PBE+D3(BJ) gives CdCl2-type NiCl2 in R-3m (-1% biaxial strain in the (0001) plane) (remark: doubtful) a me* of 1.62 m_0.

PBE predicts that marcasite-type RuP2 has a me* of 0.71 m_0.

PBE+D3(BJ) predicts that Ga2TeSe in P-6m2 (-1% biaxial strain in the (0001) plane) has a me* of 0.08 m_0.

PBEsol gives wurtzite GaP a me* of 0.18 m_0. Experiment gives GaP (F-43m) an electron mass of 0.35 m_e (298 K).

PBE gives ZrO2 in Pca21 (-1% biaxial strain in the (001) plane) (remark: doubtful) a me* of 1.28 m_0.

TPSS predicts that SrAl2ZrO6 in P4/mmm has a me* of 0.60 m_0.

RPBE predicts that vacancy-ordered double perovskite PbCs2Cl6 (+2.25% [111] uniaxial strain, lateral dimensions fixed) has a me* of 0.74 m_0.

PBE+U+D3(BJ) gives rhombohedral Na3AgO2 in #166 a me* of 0.74 m_0.

LDA predicts that Ge5SSeTe3 in Cm has a me* of 0.18 m_0.

PBEsol predicts that tetragonal Th2N2Se in #139 (with the lattice vectors of Th2N2Te) has a me* of 0.31 m_0.

PBEsol gives MgCdZn8Se10 in P3m1 (+3% biaxial strain in the (10-10) plane, other dimensions held) a me* of 0.09 m_0.

PBE predicts that cubic HfO2 in Fm-3m has a me* of 0.82 m_0.

r2SCAN+D3(BJ) predicts that KBiTi2O6 in C2/m (remark: doubtful) has a me* of 1.38 m_0.

PBEsol gives monoclinic Zn3As2O8 in #15 (with the lattice vectors of Zn3P2O8) a me* of 0.35 m_0.

PBEsol predicts that a sheet of Bi2S3 (+6% uniaxial strain along a shortest lattice vector, other dimensions held) has a me* of 0.14 m_0.

PBEsol gives monoclinic ordered Cd0.5Zn0.5WO4 in #3 ((100) biaxial strain, ε = +3%) (remark: doubtful) a me* of 2.17 m_0.

PBEsol gives cubic Tl2TeCl6 in #225 (ε_[001] = -2%, uniaxial) a me* of 0.43 m_0.

mBJ gives monoclinic InScSi2O7 in #5 (pressurized to 12 GPa) a me* of 0.81 m_0.

r2SCAN predicts that orthorhombic ZrLaNO2 in #24 (with the lattice vectors of LaTiNO2) has a me* of 0.62 m_0.

PBEsol gives Hf3ZrO8 in I-42m (+2% uniaxial strain along [001], other dimensions held) a me* of 0.86 m_0.

PBE predicts that hexagonal GaSr3PO7 in #186 has a me* of 0.46 m_0.

PBE+D3(BJ) predicts that monoclinic ordered W0.5Mo0.5SSe in #6 ((001) biaxial strain, ε = -1%) (remark: doubtful) has a me* of 0.49 m_0.

PBEsol gives tetragonal GaLiO2 in #92 (with the lattice vectors of LiAlO2) a me* of 0.41 m_0.

vdW-DF-cx gives trigonal ordered W0.75Mo0.25S0.75Se1.25 in #156 ((0001) biaxial strain, ε = -3.6%) a me* of 0.46 m_0.